Computed values

Within AM05, VNaK2O8 (I-42m) is found to have an electron band mass of 3.92 m_0.
Zn3MgLi4As4 (P-43m) was studied in GGA-PBEsol, where its electron band mass equals 0.07 m_0.
Within GGA-PBEsol, WLu5LaO12 (P1) (remark: doubtful) is found to have an electron band mass of 3.00 m_0.
Within GGA-PBEsol, Sn3CeO8 (Pm-3m) is found to have an electron band mass of 0.17 m_0.
Within DFT-LDA, Al2HgSe2 (R-3m) (remark: doubtful: it relaxed to a cell whose proportions differ from the given one's by over 8%) is found to have an electron band mass of 0.23 m_0.
Ga6Se5S (Cm) was studied in r²SCAN+D3(BJ), where its electron band mass equals 0.16 m_0.
In4CaSrO8 (F-43m) was studied in r2SCAN meta-GGA, where its electron band mass equals 0.31 m_0.
Within GFN1-xTB (tight binding), SnSi5C6 (P3m1) is found to have an electron band mass of 0.83 m_0.
Within DFT-LDA, HfIn4O8 (C2/m) is found to have an electron band mass of 0.26 m_0.
Within MS2, In2TlCsCl4 (P2/m) (remark: doubtful) is found to have an electron band mass of 0.46 m_0.
Fr2MgZnI6 (P-3m1) was studied in r2SCAN meta-GGA, where its electron band mass equals 0.71 m_0.
Al4ZnP4S (R3m) was studied in r²SCAN+SOC, where its electron band mass equals 0.35 m_0.
Within LMBJ, TlCs4F5 (I4) (remark: doubtful) is found to have an electron band mass of 2.53 m_0.
Within r2SCAN meta-GGA, BiCdCsBr6 (P312) (remark: doubtful) is found to have an electron band mass of 1.07 m_0.
Within r2SCAN meta-GGA, Ag2GeS2Te (Cmc21) is found to have an electron band mass of 0.13 m_0.
HgCa3F8 (Pm-3m) was studied in r2SCAN meta-GGA, where its electron band mass equals 0.69 m_0.
Zn3Mg3S4Se2 (P4mm) was studied in GGA-PBEsol (remark: doubtful: the gap is so narrow that the bands may be inverted), where its electron band mass equals 0.27 m_0.
Within r2SCAN meta-GGA, AlGa3P3Sb (Amm2) is found to have an electron band mass of 0.12 m_0.
Cs4Li4Te3Se (I4mm) was studied in r²SCAN+D3(BJ) (remark: doubtful), where its electron band mass equals 0.73 m_0.
Within BEEF-vdW, RbSiH2 (C2) is found to have an electron band mass of 0.49 m_0.
BiSr2Cl (R-3m) was studied in GGA-PBEsol, where its electron band mass equals 0.14 m_0.
Ag3Rb3Sb2 (R-3m) was studied in DFT-LDA, where its electron band mass equals 0.25 m_0.
Within r2SCAN meta-GGA, AlGa3SbAs3 (Pmm2) is found to have an electron band mass of 0.06 m_0.
Within TASK, Ag2SiS2Te (Imm2) is found to have an electron band mass of 0.32 m_0.
Ag4NaI5 (I4/mmm) was studied in r²SCAN+D3(BJ)-ATM, where its electron band mass equals 0.47 m_0.
Within WC, CuYTeS (Cm) (remark: doubtful) is found to have an electron band mass of 0.56 m_0.
MgHgCd2SSe3 (Pm) was studied in r2SCAN meta-GGA, where its electron band mass equals 0.11 m_0.
Within GGA-PBEsol, Cs2SeF2Br4 (I4/mmm) is found to have an electron band mass of 0.59 m_0.
Within vdW-DF3-opt1, YGa4AlP6 (P3m1) (remark: doubtful) is found to have an electron band mass of 0.97 m_0.
Within optB88-vdW, VCu2CsS4 (Ama2) is found to have an electron band mass of 3.44 m_0.
Within r2SCAN meta-GGA, HgRbKTe (F-43m) is found to have an electron band mass of 0.39 m_0.
Within rVV10, Al2Se2ClBr (Cm) is found to have an electron band mass of 0.43 m_0.